First-principles data

PBEsol predicts that trigonal MgY₂S₃ (P-3m1) has an elastic modulus C33 of 136.6 GPa, an elastic modulus C44 of 65.36 GPa, an orientationally averaged unscreened plasma frequency of 3.574 eV, an ω_p (basal plane) of 4.279 eV, an intraband plasma frequency ω_p (E ∥ c) of 1.301 eV and a ⟨ρλ⟩ (orientational average) of 23.99 10⁻¹⁶ Ω m².

LDA gives SrGa2O4 (Pnma) (remark: doubtful: it includes the strain energy of another functional's geometry) a formation enthalpy of -2.50 eV atom⁻¹.

r2SCAN predicts that tetragonal HfTi₂Pt₄As₄ (I-42m) has a hole effective mass m_h* harmonically averaged over directions of 0.444 mₑ.

PBEsol predicts that tetragonal Hf₂Ti₂O (P4/mmm) has a K_0 of 151 GPa.

HSE06 gives tetragonal PbGe₂ (I4₁/amd) (remark: doubtful: it includes the strain energy of another functional's geometry) a formation enthalpy of 0.23 eV atom⁻¹.

PBEsol predicts that rhombohedral Pb₄SSeTe₂ (R3m) (3 GPa) has a calculated energy gap of 0.23 eV.

MACE-MPA-0 (machine-learned potential) gives rhombohedral VFe₂Ni (R-3m) a formation enthalpy of 0.07 eV atom⁻¹.

vdW-DF3-opt2 gives orthorhombic GaAl₂PAs₂ (Immm) a volume per atom of 18.1 Å³ per atom.

AM05 gives orthorhombic BeZnTe₂ (Pmn2₁) a hole effective mass m_h* harmonically averaged over directions of 0.288 mₑ.

LDA gives monoclinic Mn₂AuC (C2/m) a magnetic moment of 1.23 μ_B/atom.

r2SCAN gives trigonal CdTiSO₆ (P312) (remark: without LO-TO splitting) a highest-frequency Γ mode without LO–TO splitting of 762 cm-1.

PBEsol gives tetragonal Ir₂RhPt (I-4m2) a density of states within about 0.2 eV of the Fermi energy of 1.052 states/eV per atom, a Fermi-surface average of v_F of 4.736 10⁵ m/s, a VRH shear modulus G of 190.6 GPa, a Young's modulus (Voigt–Reuss–Hill average) of 482.2 GPa, an elastic modulus C11 of 538.3 GPa and an elastic modulus C12 of 244.5 GPa.